AlN(10-10) with all Al on-top sites singly occupied by NH2 and all N on-top sites by H, band of the symmetric N-H stretch of weakly hydrogen-bonded NH2 bonded to Al (3 modes per cell) at the reacting site after the step N-H* + HfCl4 → N-HfCl3* + HCl, computational cell 0.9 nm² in area by HSE06-D3(BJ) (remark: the product may have lower forms) -> bond length averaged over the stretching bonds 1.012 Å
Mg:Hf0.5Zr0.5O2 in the antipolar Pbca phase, 6.25 cation% Mg, with compensating V_O on 3.12% of O sites, zero external stress, random alloy modelled by one Hf15Zr15Mg2O62 SQS by r2SCAN+rVV10 -> ECN(O) 3.4, average bond length of O 2.133 Å
bare Cu(110), reaction BuSH → SBu* + H* (by S-H scission; BuSH = butanethiol), 1.08 nm² cell by RPBE//r2SCAN+rVV10 (remark: not checked against measurements) -> energy change from isolated reactants to adsorbed products, surface annealed -0.56 eV
freestanding (112)-oriented tetragonal HfO2 (P42/nmc) thin film with a thickness of 8 cation layers, orientation referred to a 3.6 Å × 3.6 Å × 5.2 Å cell, in-plane strain εxx = εyy = +3%, uncovered faces by r2SCAN+rVV10 (remark: not checked against measurements; the film left that phase as it relaxed, and what it became depends on the search; the k-mesh can miss a band edge) -> VBM depth below the mean vacuum level of the two faces 7.11 eV, electron affinity χ (two-surface average) 2.05 eV, calculated electronic band gap (counting any surface states) 5.07 eV
cubic SrTiO3 (space group Pm-3m), S atom occupying an O lattice site, chemical potentials referenced to the elemental phases by r2SCAN with HSE06 band edges (remark: not checked against measurements) -> formation energy (EF = Eg/2) 4.59 eV, stable charge state q at midgap EF 0.00 e
wurtzite GaN with Y on 33.3% of the cation sites, (0001) film at -3% biaxial strain, one quasi-random Ga32Y16N48 cell, single domain by LDA (remark: the same calculation in r2SCAN+rVV10 missed its lab check) -> d33,f along the film normal 3.87 pm/V
gaseous HfCl3(NHtBu) by PBE0-D3(BJ) -> r_min(Hf–Cl), centre to ligand 2.320 Å, largest Hf-Cl separation between central Hf and a ligand Cl 2.333 Å, central-atom-to-ligand Hf-N distance 1.976 Å, IAO atomic charge at the Hf centre 1.27 e, central-atom Hf charge from Bader charge analysis 2.44 e
surface step NH3* + I* → NH2* + HI* on the (321) face of molybdenum by rev-vdW-DF2 -> transition-state N–H bond length for the bond being broken 2.17 Å, hydrogen-iodine distance in the activated complex (bond being formed) 1.70 Å, transition-state imaginary-mode wavenumber with immobile slab atoms, sign dropped 204 1/cm, Bader charge on the adsorbate in the transition state (net) -0.55 e, zero-point energy correction to the forward activation energy -0.19 eV